Computed values

We ran rev-vdW-DF2 on r²SCAN+rVV10 geometries on one CO molecule in low-k organosilicate glass (SiCOH) with a 1:3 CH3:Si ratio (Si30C10O55H30 supercell) (deepest energy well in a single cell, centered 3.27 Å from the closest atom of the undisturbed matrix, with a closest contact of 2.89 Å between O and H) (remark: not checked against measurements; the glass is a bond-switching model; a lower site may be missing) and found that its solution energy E_sol (gas-phase reference, negative = bound) is -0.30 eV. We ran PBEsol on rescaled r²SCAN geometries on Br_i in wolfram [Im-3m, cubic] (lowest-energy site, Br coordinated by 5 W, host W pushed off lattice sites, relative to Br2 gas) (remark: not checked against measurements; the small cell strains the interstitial, raising its energy) and found that its E_sol (no ZPE) is 10.66 eV and its dissolution energy with r2SCAN zero-point correction is 10.71 eV. When one He atom in amorphous Ta2O5 (at one cell's lowest site, centred 2.79 Å from the nearest atom of the undisturbed glass, closest contact He to O 2.80 Å) is calculated with r²SCAN on r²SCAN+rVV10 geometries (remark: not checked against measurements; a learned potential made the glass), the solution energy E_sol (gas-phase reference, negative = bound) is 0.02 eV. When Cu_i in hafnium(IV) carbide [Fm-3m, cubic] is calculated with r2SCAN (remark: not checked against measurements), the solution energy of Cu relative to bulk Cu is 5.46 eV. We ran rev-vdW-DF2 on r²SCAN+rVV10 geometries on one Xe atom in amorphous SiO2 network averaging 1/6 OH group per Si atom (model stoichiometry Si36O75H6) (deepest energy well in a single cell, centered 3.43 Å from the closest atom of the undisturbed matrix, with a closest contact of 3.50 Å between Xe and O) (remark: not checked against measurements; the glass is a bond-switching model) and found that its solution energy E_sol (gas-phase reference, negative = bound) is -0.38 eV. When a-SiOₓ, x = 1.5, with a single Zn interstitial (q = +1, midgap Fermi level, mean over the most stable site in each supercell) is calculated with r²SCAN+rVV10 on r²SCAN geometries (remark: not checked against measurements; the glass is a bond-switching model), the solution energy relative to bulk Zn is 2.74 eV and the E_sol vs. isolated Zn atom is 1.05 eV. We ran r²SCAN+rVV10 on rescaled r²SCAN geometries on H trapped at a vacancy in Hf [P63/mmc] (H next to 3 Hf, including the vacancy's formation, H taken from H2 gas) (remark: not checked against measurements) and found that its E_sol (no ZPE) is 1.72 eV and its dissolution energy with r2SCAN zero-point correction is 1.79 eV. We ran r²SCAN+rVV10 on one CO2 molecule in SiO2 (amorphous, densified) (deepest energy well in a single cell, centered 2.48 Å from the closest atom of the undisturbed matrix, with a closest contact of 2.58 Å between C and O) (remark: not checked against measurements; the glass is a bond-switching model) and found that its solution energy E_sol (gas-phase reference, negative = bound) is -0.11 eV and its ZPE term in the dissolution energy is 0.04 eV. We ran r2SCAN on interstitial Ni in Nb2N [P-31m] (remark: not checked against measurements) and found that its solution energy of Ni relative to bulk Ni is 3.07 eV. When H bound to the N vacancy in molybdenum mononitride [Pnma, orthorhombic] (H adjacent to 6 Mo, relative to the defect-free crystal and gas-phase H2, pure N as reservoir for the removed N) is calculated with r2SCAN (remark: not checked against measurements; the defect's cell may have distorted, which slightly raises its energy), the E_sol (no ZPE) is 1.88 eV and the solution energy E_sol including zero-point energy is 1.87 eV. We ran PBEsol on r²SCAN geometries on amorphous Si4O5N2 with one added Ga atom (q = +3, midgap Fermi level, mean over the most stable site in each supercell) (remark: not checked against measurements; a learned potential made the glass) and found that its solution energy relative to bulk Ga is 5.25 eV and its E_sol vs. isolated Ga atom is 2.18 eV. We ran r2SCAN on Au_i in tantalum disilicide [P6222, hexagonal] (remark: not checked against measurements) and found that its solution energy of Au relative to bulk Au is 4.72 eV. We ran r2SCAN on Al_Ni in nickel monosilicide [Pnma, orthorhombic] (remark: not checked against measurements) and found that its dissolution energy of Al with elemental bulk Al and Ni as reference states is 2.26 eV. When an extra Ag atom in amorphous Ti37Al27C36 (relaxed from the largest voids, mean over sites) is calculated with r2SCAN (remark: not checked against measurements; a learned potential made the glass; the glass settled further at some sites), the solution energy relative to bulk Ag is 0.85 eV. When one H2 molecule in amorphous phase of AlN (deepest energy well in a single cell, centered 2.04 Å from the closest atom of the undisturbed matrix, with a closest contact of 2.19 Å between H and N) is calculated with rev-vdW-DF2 on r²SCAN+rVV10 geometries (remark: not checked against measurements; a learned potential made the glass; bonds of the glass change; for the intact gas, which may also react with the glass), the solution energy E_sol (gas-phase reference, negative = bound) is 0.29 eV. We ran optB86b-vdW on r²SCAN geometries on Ge on Ti's site in TiAl3 [I4/mmm] (rich limits set by the pure elements or spontaneous vacancies, ignoring other compounds) (remark: not checked against measurements) and found that its heat of solution of bulk germanium at the Ti-rich limit is 2.61 eV and its heat of solution of bulk germanium at the Al-rich limit is 1.00 eV. When one He atom in amorphous hydrogenated silicon carbonitride (a-SiCN:H) containing 39 at.% hydrogen (Si36N22C28H54 model) (deepest energy well in a single cell, centered 2.82 Å from the closest atom of the undisturbed matrix, with a closest contact of 2.82 Å between He and H) is calculated with r²SCAN+rVV10 (remark: not checked against measurements; the glass is a bond-switching model), the solution energy E_sol (gas-phase reference, negative = bound) is -0.03 eV and the ZPE term in the dissolution energy is 0.01 eV. When the C–vacancy complex in titanium [P63/mmc, hexagonal] (C coordinated by 6 Ti, vacancy formation energy included, C referenced to diamond) is calculated with RPBE on rescaled r²SCAN geometries (remark: not checked against measurements; a site further from the vacancy may bind it more), the E_sol (no ZPE) is 0.37 eV. We ran r2SCAN on Al_Mo in dimolybdenum nitride [I41/amd, tetragonal] (remark: not checked against measurements; the host's order may not be its lowest; the perfect host can distort, which makes this less sure; may not be converged with the cell's size) and found that its dissolution energy of Al with elemental bulk Al and Mo as reference states is -0.61 eV. When Na on Ti's site in Ti5Si3 [P63/mcm] (the lowest of the inequivalent sites) is calculated with RPBE on r²SCAN geometries (remark: not checked against measurements), the dissolution energy of Na with elemental bulk Na and Ti as reference states is 2.85 eV. When Cu_i in zirconium(IV) carbide [Fm-3m, cubic] is calculated with RPBE on r²SCAN geometries (remark: not checked against measurements), the solution energy of Cu relative to bulk Cu is 4.96 eV. When amorphous Si2N2O with one added Mg atom (net charge 0, mean of per-cell minimum-energy sites) is calculated with r²SCAN+rVV10 on r²SCAN geometries (remark: not checked against measurements; a learned potential made the glass; the guest binds to a flaw of the glass in some cells; the glass settled further in some cells), the solution energy relative to bulk Mg is -1.11 eV and the E_sol vs. isolated Mg atom is -2.93 eV. We ran HSE06 on r²SCAN geometries on an excess Ga atom dissolved in fluorosilicate glass (SiOF) at 7% F (q = +1, midgap Fermi level, mean over the most stable site in each supercell) (remark: not checked against measurements; the glass is a bond-switching model) and found that its E_sol vs. isolated Ga atom is -2.06 eV. We ran RPBE on N trapped at a vacancy in Ni [Fm-3m] (ferromagnetic, N next to 5 Ni, including the vacancy's formation, N taken from N2 gas) (remark: not checked against measurements) and found that its E_sol (no ZPE) is 2.08 eV and its solution energy E_sol including zero-point energy is 2.11 eV.